Calculated properties

Formula	Case	Functional	Remark	Ge 3d5/2 core-level binding energy (CLBE, from the surface's pre-adsorption vacuum level, aligned to one measured peak) [eV]	Ge 3d5/2 BE shift from the substrate signal [eV]
clean Ge(100)-p(2×2) surface with asymmetric dimers	surface Ge atom (bonded to 3 Ge, and to N of the adsorbate; 0.4 Å below the adsorbate-free surface's top heavy atom) beside the adsorbed product of the step ZrCp(NMe2)3 → Zr(C5H5)(NMe2)2* + NMe2*, coverage 0.78 per nm²	PBEsol ΔSCF on r²SCAN+rVV10 geometries	its lab check passed, but had no case like this; a 3p hole stands in for the 3d one; the product may have lower forms	33.79	-0.03